Calculated properties

Q: What does r2SCAN give for WV3O8 in Cmmm, orthorhombic?
A: The net magnetic moment μ is 0.42 μB per atom.

Q: What does PBEsol give for CdNiCs6O2 in P-6m2, hexagonal (under biaxial strain of -1.5% in the (10-10) plane) (remark: doubtful: the cells may be in different spin or electronic states, so their differences needn't come from the stated change)?
A: The net magnetic moment μ is 0.01 μB per atom.

Q: What does PBE+U give for FeSr2SbO6 in C2/m, monoclinic?
A: The net magnetic moment μ is 0.00 μB per atom.

Q: What does LDA (VWN) give for NbTi2ZrO8 in P-1, triclinic?
A: The net magnetic moment μ is 0.00 μB per atom.

Q: What does HSEsol give for NbZrHfVO8 in I-4, tetragonal (P = 3 GPa)?
A: The net magnetic moment μ is 0.17 μB per atom.

Q: What does r2SCAN give for In4Fe2O9 in Pbam?
A: The net magnetic moment μ is 0.00 μB per atom.

Q: What does PBEsol give for Sn4Cu3CaO12 in Im-3, cubic?
A: The net magnetic moment μ is 0.15 μB per atom.

Task: estimate the PBE result for Ti9Co2P4 in P4/mbm.
Answer: net magnetic moment μ 0.00 μB per atom